DFT results

With r2SCAN meta-GGA, we obtain for SrMnOSe (P2<sub>1</sub>/m) a B<sub>0</sub> of 42 GPa.
With r2SCAN meta-GGA, we obtain for Sr<sub>2</sub>PdF<sub>6</sub> (Cmce) a B<sub>0</sub> of 72 GPa.
With r2SCAN meta-GGA, we obtain for BaBr<sub>2</sub>·2H<sub>2</sub>O (C2/c) a B<sub>0</sub> of 28 GPa.
Calculations on VNiPd (C2/m) with r2SCAN meta-GGA yield a B<sub>0</sub> of 198 GPa.
With r2SCAN meta-GGA, we obtain for Bi<sub>5</sub>In<sub>2</sub>O<sub>12</sub> (C2/m) a B<sub>0</sub> of 114 GPa.
Calculations on ZnV<sub>2</sub>O<sub>4</sub> (P1) with r2SCAN+U yield a B<sub>0</sub> of 190 GPa.
With r2SCAN meta-GGA, we obtain for Nb<sub>3</sub>Mo<sub>2</sub>Pd (P4/mmm) a B<sub>0</sub> of 209 GPa.
With r2SCAN meta-GGA, we obtain for CuSeO4 (C2/c) a B<sub>0</sub> of 25 GPa.